First-principles data

the reaction Rh(cod)(Cp)* → Rh(cyclo[CH2CH2CHCHCH2CHCHCH])(Cp)* + H* on Rh(211) precovered with 1.1 (Cp) per nm², 1.78 nm² cell, cod: 1,5-cyclooctadiene; r2SCAN+rVV10//rev-vdW-DF2 (remark: the same calculation in rev-vdW-DF2 missed its lab check on clean surfaces' barriers; the slab's lower magnetic state isn't used); Ea,app (from the gas-phase reactant) -2.64 eV; change in transition-state energy from the clean surface, with both energies relative to the gas 0.68 eV
HCOOH(ad) → HCOO(ad) + H(ad) on Cp/Mo(321) (Cp precoverage 2.4 × 10¹⁴ cm⁻²), 1.67 nm² cell; RPBE//rev-vdW-DF2 (remark: the layer has a lower arrangement that the search missed; any barrier to entering the layer is left out); Ea,app (from the gas-phase reactant) -0.03 eV
RuH2(PF3)4* → RuH(PF3)4* + H* on Ru(0001) precovered with 7.5 O/nm², 1.59 nm² cell; r2SCAN+rVV10//rev-vdW-DF2 (remark: the same calculation in rev-vdW-DF2 missed its lab check on clean surfaces' barriers); Ea,app (from the gas-phase reactant) -1.23 eV
dissociation of adsorbed H2O into adsorbed OH and H on CH2CHCH2-precovered Ir(111) (2.9 CH2CHCH2 per nm²), 1.03 nm² cell; optB88-vdW//rev-vdW-DF2 (remark: the same calculation in rev-vdW-DF2 missed its lab check on clean surfaces' barriers; any barrier to entering the layer is left out); Ea,app (from the gas-phase reactant) 0.28 eV